DFT results

* reaction Co(O)H(g) + e⁻ → CoO⁺(g) + H⁻(g) + e⁻: PBE0-D3(BJ)//ωB97X-D3(BJ) (remark: not checked against measurements) minimum energy thermochemically required for the reaction at 0 K 10.47 eV
* AlB2-type MgB₂ (space group P6/mmm), r2SCAN structure: HSE06 + Boltzmann transport with a constant mean free path (remark: the same calculation in r2SCAN missed its lab check) ordinary R_H (B ∥ a, B → 0, 295 K) -0.015 ×10⁻¹⁰ m³/C, ordinary Hall coefficient R_0 in the low-field limit (T = 295 K, H ∥ c, negative for electrons) 3.31 ×10⁻¹⁰ m³/C, ordinary ⟨R_H⟩ (295 K, B → 0, orientation average) 1.09 ×10⁻¹⁰ m³/C
* 4-atom Ta cluster on the Mo(110) surface, lowest heaped or upright form: r²SCAN+rVV10 minimum Ta–Ta distance within the cluster 2.56 angstrom, d_min to surface Mo 2.56 angstrom, cluster charge by Bader (QTAIM) partitioning 0.80 e, μ_spin(cluster), Hirshfeld 1.4 μ_B, energy to detach the cluster from the support with its shape held frozen (positive if bound) 13.66 eV
* gaseous SiMe3F, name: fluorotrimethylsilane: ωB97M-V//ωB97X-D3(BJ) (remark: not checked against measurements) ionisation energy (vertical) 10.84 eV, adiabatic ionization potential 9.83 eV
* wurtzite-structure AlN with 25% of its cation sites occupied by Sc, stress-free, one quasi-random Al36Sc12N48 cell: HSE06 hybrid DFT (remark: the same calculation in r2SCAN+rVV10 missed its lab check) high-frequency relative permittivity ε_∞ perpendicular to c 4.59, electronic dielectric constant along [0001] 4.80
* Ta2AlC MAX phase (space group P63/mmc), (10-10) top surface, current along [-12-10], single crystal with fully diffuse surfaces: r²SCAN + a Boltzmann size-effect model (remark: not checked against measurements; its bulk resistivity comes from a calculation that missed its lab check) thin-film resistivity at 295 K and 5 nm thickness 17.6 μΩ-cm, thin-film resistivity at 295 K and 10 nm thickness 14.1 μΩ-cm, thin-film resistivity at 295 K and 20 nm thickness 12.0 μΩ-cm
* H₃O⁺-assisted HF attack on SiH(OSiH₃)₂–OSiH₃ (molecular model of hydrogen silsesquioxane) in water with cleavage of the Si–O bond, 3 further explicit waters, etchant at 1 mol/L, its parts already together, an alternative to the lowest path found, associative path: ωB97M-V/SMD//B3LYP-D4 (remark: this method missed its lab check) ΔG‡ at 25 °C (maximum rise in G from the reactants or any prior minimum) 75.5 kJ/mol
* formation of MgBr₂⁻ and neutral MgBr₂ by DEA to gaseous [MgBr₂]2: PBE0-D3(BJ)//ωB97X-D3(BJ) (remark: not checked against measurements) minimum energy thermochemically required for the reaction at 0 K 0.41 eV
* amorphous GaZnO_x (Ga/Zn = 1/1), Zn atom (bonded to 5 O; 2.44 Å from the defect) at interstitial H (charge +1; as a hydroxyl; nearest metals Ga at 2.2 Å, Zn at 2.4 Å, Zn at 2.5 Å, Zn at 2.6 Å and Ga at 2.7 Å): r2SCAN meta-GGA (remark: such values missed their lab check; a learned potential made the glass) zinc-67 quadrupolar coupling C_Q 12.3 MHz, η_Q 0.77
* α-quartz SiO2 (space group P3221), interstitial Pt, charge -1, spin 1/2, about C1 symmetry, nucleus: Si with 4 O at 1.66 to 1.86 Å and 1 Pt at 2.20 Å, 2.2 Å from the atom with the most spin: PBEsol on HSE06 geometries (remark: this charge is never the stable one; the isotropic part lacks core polarization) isotropic ²⁹Si hyperfine parameter A_iso -66.6 MHz, ²⁹Si anisotropic HFCC A_aniso (A∥ = A_iso + 2A_aniso) -4.99 MHz
* Ni on Rh(100) in pseudomorphic registry: RPBE (remark: the same calculation in r2SCAN+rVV10 missed its lab check on wetting) energy change per atom on transferring metal from its unstrained bulk to monolayer 1 (negative when it wets) -0.03 eV, incremental formation energy per atom of layer 2 vs. unstrained bulk metal 0.10 eV, incremental formation energy per atom of layer 3 vs. unstrained bulk metal 0.07 eV, excess surface energy of the monolayer-covered substrate over the bare substrate, bulk-metal reference -0.07 J/m^2, mean adatom binding energy in the first ML, gas-phase atom reference (positive = bound) 4.17 eV, subsurface burial energy of the first monolayer, per atom (negative if burial is favored) 0.15 eV
* initially bare anatase TiO2(101), after replacing 2.6 O per nm² by 2 F each, reaction O(surface) + 2 HF(g) → 2 F(surface) + H2O(g), 1.16 nm² cell: HSE06//r²SCAN+rVV10 (remark: not checked against measurements) mean energy change of the reaction on going from zero to this coverage -1.33 eV, ΔE_r averaged over the coverage interval starting at 1.7 nm⁻² and ending at this coverage -1.29 eV
* entrance-channel complex of the gas-phase Al(CH₃)₃ + SiH(OSiH₃)₃ → AlH(CH₃)₂ + Si(CH₃)(OSiH₃)₃ reaction, singlet; second reactant: a molecular model of a hydride; surface modeled: silica: r²SCAN-D4//ωB97X-D3(BJ) (remark: not checked against measurements) enthalpy relative to the separated reactants at 298 K -57.2 kJ/mol
* SiH2I2 adsorbed on W(110), with half a layer of O in threefold hollows (2×1), coverage 0.88 per nm², reacted: split into SiH2I (on W) and I (on W), 1 I-Si bond opened: vdW-DF2 (remark: not checked against measurements; other products may be lower) reactive adsorption energy from the gas (negative if exothermic) -1.21 eV
* Ba (space group Fm-3m), r2SCAN structure: r²SCAN + Boltzmann transport with a constant mean free path (remark: this method missed its lab check; the lattice has imaginary phonons at 295 K in one or more functionals) ordinary R_H (295 K, B → 0) 27.2 ×10⁻¹⁰ m³/C
* Al3Sc (space group Pm-3m), free-standing 1.89 nm thick (111) film, 8 atomic layers, with 3.5 H atoms/nm² adsorbed in an ordered layer on the top face: r2SCAN meta-GGA (remark: not checked against measurements) energy of adsorption per hydrogen atom from 1/2 H₂, negative when bound, neglecting zero-point vibrations -0.46 eV